First-principles data

Calculations on YSbOS2 [P4/nmm] with r2SCAN+D3(BJ) yield a D$_{calc}$ of 4.779 g/cc, an average nearest-neighbor distance ⟨d$_{NN}$⟩ of 2.399 Å, a lattice parameter a of 3.844 Å, a unit-cell parameter c of 13.68 Å and an average distance from the Y site to its 4 nearest neighbors of 2.232 Å. With r²SCAN, we obtain for Rb$_{3}$WO$_{3}$F$_{3}$ [R3, rhombohedral] a D$_{calc}$ of 4.756 g/cc, an average nearest-neighbor distance ⟨d$_{NN}$⟩ of 2.181 Å, a lattice parameter a of 6.482 Å, a unit-cell parameter c of 15.70 Å and an average distance from the Rb site to its 6 nearest neighbors of 2.870 Å. Calculations on YRh2AlGa [Fmm2] with r²SCAN yield a D$_{calc}$ of 7.348 g/cc, an average nearest-neighbor distance ⟨d$_{NN}$⟩ of 2.580 Å, an average nearest-neighbor distance around Ga (CN = 5) of 2.471 Å and an average nearest-neighbor distance around Al (CN = 5) of 2.437 Å. Calculations on NbCd$_{2}$ intermetallic [P6/mmm, hexagonal] with r²SCAN yield a D$_{calc}$ of 9.034 g/cc, an average nearest-neighbor distance ⟨d$_{NN}$⟩ of 2.826 Å, a lattice parameter a of 4.709 Å, a unit-cell parameter c of 3.042 Å and an average distance from the Cd site to its 11 nearest neighbors of 2.994 Å. With r²SCAN, we obtain for Ag2HgSiSTe3 [Cm] a D$_{calc}$ of 6.069 g/cc, an average nearest-neighbor distance ⟨d$_{NN}$⟩ of 2.461 Å, a lattice parameter a of 9.057 Å, a cell parameter along the b axis of 8.686 Å, a unit-cell parameter c of 7.409 Å and a β angle of the conventional unit cell of 126.2 degrees. Calculations on caesium lithium sulphate [F-43m, cubic] with r²SCAN yield a D$_{calc}$ of 3.294 g/cc, an average nearest-neighbor distance ⟨d$_{NN}$⟩ of 1.796 Å, a lattice parameter a of 7.806 Å and an average distance from the S site to its 4 nearest neighbors of 1.478 Å. With HSE, we obtain for Nb$_{2}$VMn$_{3}$Al$_{6}$ intermetallic [Imm2, orthorhombic] a D$_{calc}$ of 5.807 g/cc, an average nearest-neighbor distance ⟨d$_{NN}$⟩ of 2.540 Å, a lattice parameter a of 4.231 Å, a cell parameter along the b axis of 12.68 Å, a unit-cell parameter c of 6.008 Å and an average nearest-neighbor distance around V (CN = 8) of 2.518 Å. Calculations on potassium cadmium thorium telluride (K$_{2}$CdThTe$_{4}$) [P2/m, monoclinic] with r²SCAN yield a D$_{calc}$ of 5.289 g/cc, an average nearest-neighbor distance ⟨d$_{NN}$⟩ of 3.188 Å, a lattice parameter a of 7.902 Å, a cell parameter along the b axis of 4.530 Å, a unit-cell parameter c of 8.655 Å and a β angle of the conventional unit cell of 109.0 degrees. Calculations on magnesium cadmium oxide (MgCd$_{2}$O$_{3}$) [Cc, monoclinic] with r²SCAN yield a D$_{calc}$ of 5.629 g/cc, an average nearest-neighbor distance ⟨d$_{NN}$⟩ of 2.043 Å, a lattice parameter a of 5.968 Å, a cell parameter along the b axis of 10.46 Å, a unit-cell parameter c of 5.924 Å and a β angle of the conventional unit cell of 108.5 degrees. Calculations on iridium gallium silicide (Ir$_{4}$Ga$_{3}$Si) [P4/mmm, tetragonal] with GGA-PBEsol yield a D$_{calc}$ of 15.28 g/cc, an average nearest-neighbor distance ⟨d$_{NN}$⟩ of 2.579 Å, a lattice parameter a of 2.873 Å, a unit-cell parameter c of 13.25 Å and an average distance from the Si site to its 8 nearest neighbors of 2.510 Å. With HSE, we obtain for beryllium lead nitride (BePbN$_{2}$) [I-42d, tetragonal] a D$_{calc}$ of 8.670 g/cc, an average nearest-neighbor distance ⟨d$_{NN}$⟩ of 1.891 Å, a lattice parameter a of 4.539 Å, a unit-cell parameter c of 9.081 Å and an average distance from the Pb site to its 4 nearest neighbors of 2.168 Å. Calculations on Ni$_{2}$CuIn intermetallic [P4/mmm, tetragonal] with r²SCAN yield a D$_{calc}$ of 9.514 g/cc, an average nearest-neighbor distance ⟨d$_{NN}$⟩ of 2.603 Å, a lattice parameter a of 3.821 Å, a unit-cell parameter c of 3.536 Å and an average distance from the Cu site to its 12 nearest neighbors of 2.636 Å. With r²SCAN, we obtain for MnIn$_{2}$ intermetallic [P4/mmm, tetragonal] a D$_{calc}$ of 6.926 g/cc, an average nearest-neighbor distance ⟨d$_{NN}$⟩ of 2.816 Å, a lattice parameter a of 4.761 Å, a unit-cell parameter c of 3.011 Å and an average distance from the In site to its 6 nearest neighbors of 2.881 Å. Calculations on Zr2Nb2VN5 [P3m1] with r²SCAN yield a D$_{calc}$ of 7.420 g/cc, an average nearest-neighbor distance ⟨d$_{NN}$⟩ of 2.206 Å, a lattice parameter a of 2.980 Å, a unit-cell parameter c of 14.23 Å and an average distance from the Zr site to its 6 nearest neighbors of 2.298 Å. Calculations on titania [P3$_{2}$21, trigonal] with r²SCAN yield a D$_{calc}$ of 2.234 g/cc, an average nearest-neighbor distance ⟨d$_{NN}$⟩ of 1.812 Å, a lattice parameter a of 5.720 Å, a unit-cell parameter c of 6.285 Å and an average nearest-neighbor distance around Ti (CN = 4) of 1.812 Å. As measured, TiO2 (tetragonal) has a density of 4.25 g/cm³ (theoretical (fully dense)). Calculations on Ag4Al [I4/m] with GGA-PBEsol yield a D$_{calc}$ of 9.344 g/cc, an average nearest-neighbor distance ⟨d$_{NN}$⟩ of 2.671 Å, a lattice parameter a of 7.255 Å, a unit-cell parameter c of 3.096 Å and an average nearest-neighbor distance around Ag (CN = 12) of 2.894 Å. Calculations on hafnium zirconium boride (HfZr$_{3}$B$_{4}$) [Cm, monoclinic] with r²SCAN yield a D$_{calc}$ of 7.675 g/cc, an average nearest-neighbor distance ⟨d$_{NN}$⟩ of 2.219 Å, a lattice parameter a of 7.092 Å, a cell parameter along the b axis of 6.491 Å, a unit-cell parameter c of 4.983 Å and a β angle of the conventional unit cell of 110.8 degrees. With HSE06+D3, we obtain for As$_{2}$S$_{2}$Se [R-3m, rhombohedral] a D$_{calc}$ of 4.603 g/cc, an average nearest-neighbor distance ⟨d$_{NN}$⟩ of 2.533 Å, a lattice parameter a of 3.635 Å, a unit-cell parameter c of 27.71 Å and an average distance from the As site to its 6 nearest neighbors of 2.617 Å. Calculations on AsTaO$_{4}$ [I4$_{1}$/a, tetragonal] with r²SCAN yield a D$_{calc}$ of 7.933 g/cc, an average nearest-neighbor distance ⟨d$_{NN}$⟩ of 1.946 Å, a lattice parameter a of 5.028 Å, a unit-cell parameter c of 10.59 Å and an average distance from the As site to its 8 nearest neighbors of 2.262 Å. With r²SCAN, we obtain for potassium aluminum niobium oxide (KAl$_{2}$NbO$_{6}$) [R3, rhombohedral] a D$_{calc}$ of 4.443 g/cc, an average nearest-neighbor distance ⟨d$_{NN}$⟩ of 1.956 Å, a lattice parameter a of 5.166 Å, a unit-cell parameter c of 13.68 Å and an average distance from the Al site to its 6 nearest neighbors of 1.955 Å. Calculations on Ge2SSeTe2 [P3m1] with r2SCAN+D3(BJ) yield a D$_{calc}$ of 5.767 g/cc, an average nearest-neighbor distance ⟨d$_{NN}$⟩ of 2.627 Å, a lattice parameter a of 3.650 Å, a unit-cell parameter c of 25.53 Å and an average distance from the Ge site to its first coordination shell of 2.632 Å. With r²SCAN, we obtain for cesium yttrium lutetium sulfide (Cs$_{2}$YLuS$_{4}$) [P-3m1, trigonal] a D$_{calc}$ of 4.805 g/cc, an average nearest-neighbor distance ⟨d$_{NN}$⟩ of 2.928 Å, a lattice parameter a of 4.042 Å, a unit-cell parameter c of 16.07 Å and an average distance from the Y site to its 6 nearest neighbors of 2.765 Å. With GGA-PBEsol, we obtain for AlSbAs$_{2}$ [Cm, monoclinic] a D$_{calc}$ of 5.638 g/cc, an average nearest-neighbor distance ⟨d$_{NN}$⟩ of 2.573 Å, a lattice parameter a of 7.184 Å, a cell parameter along the b axis of 3.806 Å, a unit-cell parameter c of 7.123 Å and a β angle of the conventional unit cell of 115.4 degrees. Calculations on indium gallium phosphide (InGa$_{2}$P$_{3}$) [Imm2, orthorhombic] with r²SCAN yield a D$_{calc}$ of 4.377 g/cc, an average nearest-neighbor distance ⟨d$_{NN}$⟩ of 2.388 Å, a lattice parameter a of 3.951 Å, a cell parameter along the b axis of 11.87 Å, a unit-cell parameter c of 5.615 Å and an average distance from the P site to its 4 nearest neighbors of 2.428 Å.